Formula & System & Method & Remark & Equilibrium charge state with E$_F$ = E$_{VBM}$ of GaN [e] & q (E$_F$ at GaN CBM) [e] \\
\hline
gallium vacancy near the interface of SiO$_2$ with the two polar faces of GaN & 3.9 Å inside GaN from its N-polar (000$\bar{1}$) interface with SiO$_2$ (interface 2), bonded to 4 N & HISS & one site in one model; shallow levels aren't counted; the defect moves or rebonds away from this site & 4 & -3 \\
dangling bond on a Ga atom bonded to three N, with H added, near the interface of Si$_3$N$_4$ on GaN(1$\bar{1}$00) & at a depth of 0.6 Å in the GaN from interface 1 & DFT (r2SCAN) & one site in one model; shallow levels aren't counted; a lower structure may be missing; the carrier is trapped on other atoms nearby & 1 & 0.00 \\
Ga-vacancy defect near the interface of a pseudomorphically strained Al$_{0.5}$Ga$_{0.5}$N epilayer on GaN(0001) & depth 1.0 Å in GaN, interface 1 = Ga-polar (0001) GaN meeting Al$_{0.5}$Ga$_{0.5}$N, 4 N nearest neighbours & hybrid DFT (HSE06) & one site in one model; shallow levels aren't counted; the defect moves or rebonds away from this site; includes a wider rearrangement of the stack & 3 & -3 \\